{"formula": "Ca2 Ge1 Pd4 Si1", "sg": "P-3m1", "xc": "r²SCAN", "Ca-3d N(EF) per eV per Ca atom": 0.28, "Pd-4d N(EF) per eV per Pd atom": 0.25, "Ge-4s N(EF) per eV per Ge atom": 0.040, "Ge-4p N(EF) per eV per Ge atom": 0.76, "Si-3p N(EF) per eV per Si atom": 0.72}